HSE06 predicts that antisite Zn on the Ga sublattice in IGZO (P2/m) (cation-ordered structure, lowest-energy configuration for each charge state) (remark: the supercell may bias an open shell's anisotropy; not checked against measurements) has a change in formation energy at a hydrostatic volume change of -1.5% (charge +1, Fermi level at the valence band top) of 107 meV, a change in formation energy at a hydrostatic volume change of +1.5% (charge +1, Fermi level at the valence band top) of -114 meV, a change in formation energy at -2% biaxial strain in the (001) plane (charge +1, Fermi level at the valence band top) of 67 meV, a change in formation energy at +2% biaxial strain in the (001) plane (charge +1, Fermi level at the valence band top) of -47 meV, a change in formation energy at -1% strain under uniaxial stress along [100] (charge +1, Fermi level at the valence band top) of -1 meV and a change in formation energy at +1% strain under uniaxial stress along [100] (charge +1, Fermi level at the valence band top) of 0 meV.
one-shot HSE06 on r2SCAN+rVV10 orbitals and geometries gives a free-standing (110) film of 6 cation layers cut from tetragonal (P42/nmc) HfO2 (indexed on a 3.6 × 3.6 × 5.2 Å cell, bare, held to its symmetry) (remark: not checked against measurements; keeps its phase only while its symmetry is held) a surface energy (mean of both faces) of 1.87 J/m2 and an energy relative to the bulk monoclinic (P21/c) phase of 660.2 meV per cation.
PBEsol ΔSCF on r2SCAN+rVV10 geometries gives a C atom (in C2H4O2; bonded to 3 H and C) of reacted acetic acid (turned into C3H7O2 (with CH3 from the slab, on Si)) on (101)-oriented α-cristobalite SiO2 with surface concentrations of 2.4 × 10¹⁴ OSi(CH3)3/cm² and 2.4 × 10¹⁴ OH/cm² (0.61 nm⁻² coverage) (remark: its lab check passed, but had no case like this; one of several forms of this termination; other products may be lower) a core-level C 1s binding energy (from the vacuum level of the adsorbate-free surface, calibrated to one measured line) of 289.82 eV.
r2SCAN gives the C–Ge complex (C(i)–Ge(Si)) in silicon (charge -1, Cs symmetry, atom: the defect's C, with 3 Si as neighbours) a single-atom (Einstein) wavenumber (stiffest axis, with all other atoms held) of 910 cm-1, a single-atom (Einstein) wavenumber (middle axis, with all other atoms held) of 757 cm-1 and a single-atom (Einstein) wavenumber (softest axis, with all other atoms held) of 210 cm-1.
a mean-field microkinetic model on rev-vdW-DF2 (worse than guessing on published processes) predicts that ABC-type thermal ALD of Ru on Ru(0001) with CpRu(CO)2Et (A), CH3CH2I (B) and H2 (C) (doses: 10 Pa for 2 s then 100 Pa for 10 s then 100 Pa for 10 s, with 5 s purges) (remark: this model missed its lab check; the model has no sink for the precursor's carbon, so any that stays limits growth; by-products leave only because the model's crowding weakens their binding; self-limited growth, with solid C favoured) has a net Ru growth per cycle (400 °C) of 0.27 atoms/nm².
transition-state theory on r2SCAN+rVV10 predicts that the reaction [C6H17N2Si]* + Mo(cht)(CO)3 → [C6H17N2Si]Mo(cht)(CO)2* + CO (Mo(cht)(CO)3 = tricarbonyl(cycloheptatriene)molybdenum) at a full inhibitor layer of bis(dimethylamino)dimethylsilane (bound by SiMe2(NMe2)2 → SiC6H17N2* + ½ H2; 2.0 per nm²) on Mo(110) (clean surface) (1.54 nm² supercell, gas pressure 10 Pa) (remark: not checked against measurements; an unconfirmed saddle; with estimated vibrations) has a log10 of the net rate per site in s⁻¹, ignoring competing reactions (150 °C) of -16.5, a log10 of the net rate per site in s⁻¹, ignoring competing reactions (250 °C) of -14.1 and a log10 of the net rate per site in s⁻¹, ignoring competing reactions (350 °C) of -12.4.